tetragonal Ir$_8$Mn (space group I4/mmm, #139)
functional: r2SCAN meta-GGA
formation enthalpy: -0.10 eV per atom

orthorhombic TaVW (space group Imma, #74)
functional: r2SCAN meta-GGA
formation enthalpy: -0.14 eV per atom

monoclinic Lu$_5$SbTe$_5$ (010) surface (space group C2/m, #12)
functional: r2SCAN meta-GGA
γ$_{surf}$: 0.40 J m⁻²

orthorhombic Au$_2$BaGeSe$_4$ (space group I222, #23)
functional: HSE06 hybrid DFT
calculated energy gap: 1.48 eV

tetragonal La$_4$SbTe$_4$Th (space group I4/m, #87)
functional: r2SCAN+rVV10
formation enthalpy: -1.67 eV per atom

monoclinic ordered SnSe$_{0.5}$S$_{0.5}$ (space group P2$_1$/m, #11)
functional: r2SCAN meta-GGA
formation enthalpy: -0.45 eV per atom

tetragonal Ba$_2$CuO$_7$Si$_2$ (space group P-42$_1$m, #113)
functional: r2SCAN+U with the gap of HSE06, with independent particles
extinction coefficient κ of the film at a wavelength of 365 nm: 0.00
film refractive index at 365 nm: 1.79

rhombohedral Co$_3$FeGe (11-20) surface (space group R3m, #160)
functional: r2SCAN meta-GGA
work function: 4.73 eV

tetragonal Ba$_3$N$_2$OZn (space group P4/mmm, #123)
functional: r2SCAN meta-GGA
ion-clamped dielectric constant (r²SCAN): 5.75

cubic Cu$_6$DyNaO$_8$ (space group Pm-3, #200)
functional: r2SCAN+U
IR intensity of the strongest mode: 3708 km/mol per formula unit
summed intensity of all IR-active modes per unit volume: 42.54 km/mol per Å³
ratio of strongest-line to total infrared intensity (I$_{max}$/I$_{tot}$): 51 %
highest Γ-point phonon frequency without LO–TO splitting: 577 cm-1

Zr3TiN4 (space group R-3m), (01-18) surface
functional: r2SCAN meta-GGA
work function: 2.25 eV

orthorhombic O$_4$S$_3$Y$_4$ (space group Amm2, #38)
functional: DD-r2SCANH with spin-orbit coupling
calculated energy gap: 3.58 eV

GaGeO3 (space group P-31m), temperature: 300
functional: Boltzmann equation in the hybrid HSE06
orientationally averaged κ$_{ph}$ at T = 300 K from the BTE with HSE06 force constants: 37.37 W/m-K
κ$_L$ along the lowest-κ$_L$ direction (HSE06, 300 K): 23.7 W/m-K
κ$_L$ anisotropy (max/min) at 300 K from the HSE06 phonon BTE: 1.87
HSE06 mean relative line width of the phonon modes at 300 K from the Peierls-Boltzmann equation: 0.96 %
proportion of lattice thermal conductivity due to interband phonon tunnelling at 300 K (Boltzmann transport, HSE06): 0.98 %

tetragonal BiNbTi$_2$ (space group P4/mmm, #123)
functional: r2SCAN+rVV10
formation enthalpy: -0.19 eV per atom

Ca5(AsO4)3F (space group P63/m)
functional: r2SCAN, without spin-orbit coupling, over all directions
electron band mass: 0.51 m0

Zr2TiN3 (space group Immm)
functional: r2SCAN meta-GGA
incompressibility: 265 GPa

cubic Au$_6$Ca$_2$Si (110) surface (space group Fm-3m, #225)
functional: r2SCAN meta-GGA
γ$_{surf}$: 0.79 J m⁻²

tetragonal AlMo$_2$O$_6$ (space group P4$_2$/mnm, #136)
functional: HSE06 hybrid DFT
calculated energy gap: 0.94 eV

cubic Co$_7$Fe (space group Fm-3m, #225)
functional: r2SCAN meta-GGA
shear modulus G: 92 GPa
modulus of elasticity in tension: 240 GPa

tetragonal Ba$_2$OTe (space group P4/nmm, #129)
functional: Pollmann-Büttner model on r2SCAN+rVV10, with the ions' screening
binding energy of the direct exciton including lattice screening: 0.0487 eV
phonon-screened direct exciton radius: 12.6 angstrom

anosovite-type N$_5$Ta$_3$
functional: a fit to the RPA's screening (on r2SCAN's bands)
screening wavenumber: 1.39 Å⁻¹

orthorhombic BaIn$_2$Sb$_4$ (space group Pmn2$_1$, #31)
functional: HSE06 hybrid DFT
calculated energy gap: 0.00 eV
measured: BaIn2Sb4 (Pnma): band gap 0.1 eV (approximate)

Pd3Sn2Sb (space group Cmcm)
functional: r2SCAN meta-GGA
crystallographic density D$_x$: 9.26 g/cm3
energy above the convex hull of competing phases: 4 meV/atom
E$_{coh}$: 4.02 eV per atom
total density of states (TDOS) at E$_F$: 0.46 per eV per atom

orthorhombic AgGaMgTe$_3$ (011) surface (space group C222$_1$, #20)
functional: r2SCAN+rVV10
VBM depth below vacuum: 5.62 eV